Crystal, Functional, Remark, Shortest Ni-Ni distance [Å], Shortest Ni-Si distance [Å], Shortest Si-Si distance [Å]
Σ75 (7-51)[11-2] symmetric tilt grain boundary in fluorite NiSi2, DFT-r2SCAN, a lower structure may exist; may depend on the cell's size, 2.53, 2.19, 2.29